Rh₆CaBaGe₄ in P6/mmm was studied in PBEsol (remark: doubtful: the cell and its end members may not have kept one structure), where its mixing energy relative to BaRh₃Ge₂ and CaRh₃Ge₂ in the P6/mmm structure equals 11.82 meV/atom.

Within PBEsol, Zr₂Hf₂C₃ in P1̄ is found to have a density of states within about 0.4 eV of the Fermi energy of 0.336 states/eV per atom.

Within LDA, Ru incorporated on the Fe sublattice in FeBe₄Si in F4̄3m (1 out of 8) is found to have a substitutional energy of -0.26 eV.

the (001) PtCuSb surface in Cmce (thickness t = 9.7 Å) was studied in HISS, where its vacuum work function equals 4.90 eV.

Within HSE06, In₂AgAu₆Sb in Cm is found to have a density of states within about 0.4 eV of the Fermi energy of 0.237 states/eV per atom.

Within HSEsol, Ag₃SrBa₂O₆ in C2/m is found to have a V/N of 15.5 A^3/atom.

the (001) HgRbSbSe₃ surface in P2₁/c (thickness t = 12.6 Å) was studied in r2SCAN, where its ionization potential equals 4.33 eV.

Within TM, NiAl6 in R-3 is found to have a V/N of 14.6 A^3/atom.

Fe substituting for Te (6-fold site) in Te4O9 in R-3 (1 in 8) was studied in r2SCAN+rVV10 (remark: doubtful: the moment doesn't fit the electron count, so bands are partly filled on this k-mesh), where its theoretical largest Eg near the Fermi energy equals 1.185 eV and its theoretical E_LUMO − E_HOMO equals 0.000 eV.

Within mBEEF, the (101) Pd₅ZrCa₄ surface in P4/mmm (thickness t = 10.1 Å) is found to have a density of states within about 0.2 eV of the Fermi energy of 0.615 states/eV per atom.

Within SCAN+rVV10, the (100) TiNb₂HfO₈ surface in Imm2 (thickness t = 10.1 Å) (remark: doubtful: a label or description may not fit the structure that was computed) is found to have a vacuum work function of 3.96 eV.

Within PBEsol, Ca substituting for Cd in CdCN2 in R-3m (1 in 13) is found to have a theoretical largest Eg near the Fermi energy of 2.390 eV and a theoretical E_LUMO − E_HOMO of 2.390 eV.